[RPBE] fcc Al symmetric tilt Σ5 (310)/[001] GB with Ni solute, A = 1.01 nm² per solute (remark: only its sign in r2SCAN was checked against measurements; may depend on the cell's size): change in Griffith work of interfacial separation per solute atom (Rice-Wang, negative if embrittling), solute at the energetically preferred site on either fracture surface = 0.66 eV
[RPBE+D4] Sn at the coincidence interface of Cu(111) with two sheets of 2H-MoS2, solute coverage 1 atom per 1.04 nm², 19:12 coincidence cell, 6.6° rotation, MoS2 strained -0.2% and -0.2% (remark: the same calculation in r2SCAN missed its lab check; an idealized interface, with no sites tried inside the MoS2; includes a transfer of charge that parted faces wouldn't have): Rice-Wang change in work of separation per solute atom, solute on the MoS2 fracture surface (negative if embrittling) = 1.50 eV
[rev-vdW-DF2] Re impurity at the coincidence-matched Mo(110)/bilayer-graphene heterointerface, 1.12 nm² per solute atom, 16:22 coincidence of surface unit cells, 6.2° in-plane rotation, strain in graphene of -0.1% and -2.6% (remark: the same calculation in r2SCAN missed its lab check; an idealized interface, with no sites tried inside the graphene): Rice-Wang strengthening energy per solute atom (negative if embrittling) with the solute on the graphene fracture surface = 7.76 eV
[DFT-PBEsol] interfacial Si in the Mo(110)/N-TaN(0001) coincidence interface (N-terminated TaN, WC structure type), solute coverage 1 atom per 1.05 nm², 15:14 coincidence cell, 0.4° rotation, TaN strained 1.4% and -0.7% (remark: the same calculation in r2SCAN missed its lab check; an idealized interface, with no sites tried inside the TaN; the fracture surfaces are metastable): Rice-Wang change in work of separation per solute atom, solute on the TaN fracture surface (negative if embrittling) = -0.97 eV
[DFT-PBEsol] Hf-doped Σ13 (320)[001] symmetric tilt grain boundary in fcc Cu, A = 0.69 nm² per solute (remark: only its sign in r2SCAN was checked against measurements): Rice-Wang ΔW_sep per solute, no solute migration to a better surface site after cleavage (< 0 embrittling) = 1.08 eV
[DFT-r2SCAN] Zn at the coincidence interface of Ru(0001) with N-terminated wurtzite AlN(000-1), one solute atom per 0.76 nm², matched at 4:3 surface cells, rotated by 30°, AlN strained by 0.5% and 0.5% (remark: this method missed its lab check; an idealized interface, with no sites tried inside the AlN): change in ideal work of separation per segregant atom, Rice-Wang thermodynamic model, segregant on the Ru fracture surface (negative if embrittling) = -0.55 eV, segregation-induced change in ideal work of fracture per unit area, solute ending up on the Ru fracture surface = -0.12 J/m2
[RPBE] Cl substituting for Si at the metastable form of the coincidence interface of Si-terminated NiSi2(111) with N-terminated TiN(111), solute coverage 1 atom per 0.88 nm², 7:12 coincidence cell, 10.9° rotation, TiN strained -2.8% and -2.8% (remark: the same calculation in r2SCAN missed its lab check; an idealized interface, with no sites tried inside the TiN; the clean interface may be only metastable; the conductor would break within itself first; the fracture surfaces are metastable): Rice-Wang change in work of separation per solute atom, solute on the NiSi2 fracture surface (negative if embrittling) = -3.00 eV
[DFT-r2SCAN] W at the coincidence boundary between Rh (111) and TiN (001), solute coverage 1 atom per 1.00 nm², 16:11 coincidence cell, 4.3° rotation, TiN strained 2.4% and -0.8% (remark: this method missed its lab check; an idealized interface, with no sites tried inside the TiN; the host has moments that may be an artifact): Rice-Wang change in work of separation per solute atom, solute on the TiN fracture surface (negative if embrittling) = 6.45 eV, areal change in work of separation caused by the solute (negative if embrittling), solute on the TiN fracture surface = 1.03 J/m2
[DFT-r2SCAN] Mo at the coincidence interface of Cu(111) with N-terminated WC-type TaN(0001), one solute atom per 0.66 nm², matched at 4:3 surface cells, rotated by 30°, TaN strained by -0.6% and -0.6% (remark: this method missed its lab check; an idealized interface, with no sites tried inside the TaN; the two sides sheared, so it depends on the coverage; the fracture surfaces are metastable): change in ideal work of separation per segregant atom, Rice-Wang thermodynamic model, segregant on the Cu fracture surface (negative if embrittling) = 2.20 eV, segregation-induced change in ideal work of fracture per unit area, solute ending up on the Cu fracture surface = 0.53 J/m2
[DFT-r2SCAN] Mn-for-Co substitution at the fluorite CoSi2 Σ3 (112)[1-10] STGB, A = 1.04 nm² per solute (remark: not checked against measurements; the fracture surfaces are metastable; the host has moments that may be an artifact): change in Griffith work of interfacial separation per solute atom (Rice-Wang, negative if embrittling), solute at the energetically preferred site on either fracture surface = -1.06 eV, areal change in separation energy caused by the solute, for the most favorable site on either fracture surface = -0.16 J/m2, surface binding energy of the solute with respect to a substitutional site in bulk CoSi2, most stable site on either fracture surface, negative for binding = -1.78 eV
[RPBE+D4] H at the coherent Cu(111)–2 ML h-BN interface, solute coverage 1 atom per 0.66 nm², 1:1 coincidence cell, 0° rotation, BN strained 0.7% and 0.7% (remark: the same calculation in r2SCAN missed its lab check; an idealized interface, with no sites tried inside the BN): change in ideal work of separation per segregant atom, Rice-Wang thermodynamic model, segregant on the Cu fracture surface (negative if embrittling) = -0.20 eV
[DFT-r2SCAN] Ru substituting for Si at the (211) twin boundary in C11b MoSi2, A = 0.85 nm² per solute (remark: not checked against measurements; may not be fully relaxed): Rice-Wang ΔW_sep per solute, no solute migration to a better surface site after cleavage (< 0 embrittling) = 1.12 eV, ΔW_sep (solute at its as-cleaved surface site) = 0.21 J/m2, E(solute at its as-cleaved free-surface site) − E(solute substituted in bulk MoSi2) = -1.70 eV